δ-FeSe, (11-20)-oriented surface, 5.7 Å thick film by DFT-LDA → magnetic moment per atom 0.92 μ_B/atom